r2SCAN+rVV10 gives the reaction SiH2* → SiH* + H* (decomposition of an adsorbed fragment; the group's H moves to a surface Ge atom that is two bonds from its site) bridging the two atoms of one dimer (Ge and Ge) on otherwise clean Si(001)-2×1, with its top layer of Ge (2.36 nm² cell) (remark: the path was followed in a higher electronic state) a d_H-Ge (new bond, final state) of 1.53 Å.
r2SCAN+rVV10 gives the reaction GeH4(g) + Cl* → H* + GeH3Cl(g) (exchange with a surface group; the two bonds swap partners) at a surface Ge atom on Ge(111)-Cl surface (1.25 nm² surface cell) a d_H-Ge (new bond, final state) of 1.53 Å.